{"compound": "ZnTe (zinc telluride)", "system": "point defect Ti(i)", "method": "DD-RSH-CAM", "remark": "a lower state may be missing; spin-orbit coupling matters here, and is left out; less sure for a partly filled d or f shell; this method missed its lab check", "(2+/+) thermodynamic transition level above the valence band edge [eV]": 1.28, "(2+/+) thermodynamic transition level below the conduction band edge [eV]": 1.52}
{"compound": "gas-phase dissociation SeH(tBu) → Se(tBu) + H", "method": "r2SCAN-D4//ωB97X-D3(BJ)", "remark": "not checked against measurements", "BDE at 0 K [eV]": 3.18}
{"compound": "molybdenite (molybdenum(IV) sulfide)", "space_group": "P6_3/mmc, No. 194", "system": "O(S)-O(S), 2H polytype, at the measured lattice, charge 0, atom: Mo with 2 O at 2.06 Å and 4 S at 2.40 Å, 2.1 Å from the defect", "method": "PBEsol ΔSCF on r2SCAN geometries", "remark": "such values missed their lab check, which had only other elements", "Mo 3d core-level shift (CLS) referenced to the ideal bulk crystal [eV]": 0.45}
{"compound": "vapor-phase oxidative addition (OA) step PtCl2(CO) + SiH2Cl2 → PtH(SiHCl2)Cl2(CO)", "method": "PBE0-D3(BJ)//ωB97X-D3(BJ)", "remark": "the same calculation in ωB97M-V missed its lab check on transition metals' reaction enthalpies; a species has a lower, rearranged form", "enthalpy change from reactants to products at 298 K [kJ mol⁻¹]": -129.9}
{"compound": "the gas-phase dissociation Co(C2Me2)(CO)(NO) → Co(C2Me2)(NO) + CO", "system": "C2Me2: 2-butyne", "method": "B2GP-PLYP-D3(BJ)//ωB97X-D3(BJ)", "remark": "not checked against measurements", "BDE at 0 K [eV]": 1.66}
{"compound": "aqueous oxidation of the Si-Si bond of SiF-Si under the dimer of a nine-atom cage cut from Si(100) and capped with H (a cluster model of silicon) by H2O2", "system": "stepwise oxidation mechanism, 3 additional explicit waters, etchant concentration 1 mol/L", "method": "ωB97M-V/SMD//B3LYP-D4", "remark": "this method missed its lab check", "activation free energy at 25 °C (largest rise from the reactants or any earlier minimum) [kJ mol⁻¹]": 84.5, "common logarithm of the transition-state theory (TST) rate per bond per second in 1 molar etchant at 25 °C": -2.0, "log_10 of the per-bond second-order Eyring rate constant (M⁻¹ s⁻¹) at 25 °C in the dilute limit": -2.0}
{"compound": "cyclopentadienyl on the Rh(111) surface", "system": "surface cell area 1.01 nm²", "method": "RPBE//rev-vdW-DF2", "remark": "not checked against measurements", "E_f per adsorbate at 1.0 nm⁻² (average, referenced to CH4(g) and H2(g)) [eV]": 5.54, "E_f per adsorbate at 2.0 nm⁻² (average, referenced to CH4(g) and H2(g)) [eV]": 5.71, "E_f per adsorbate at 3.0 nm⁻² (average, referenced to CH4(g) and H2(g)) [eV]": 5.97, "E_f per adsorbate at 4.0 nm⁻² (average, referenced to CH4(g) and H2(g)) [eV]": 6.62}
{"compound": "gas-phase oxygen transfer Rh(acac)(CO) + N2O → RhO(acac)(CO) + N2", "system": "acac: acetylacetonate", "method": "ωB97M-V//ωB97X-D3(BJ)", "remark": "this method missed its lab check on activation energies; part of the path wasn't followed, so the barrier may be higher", "activation enthalpy at 298 K relative to the separated reactants on the triplet surface [kJ mol⁻¹]": 90.9}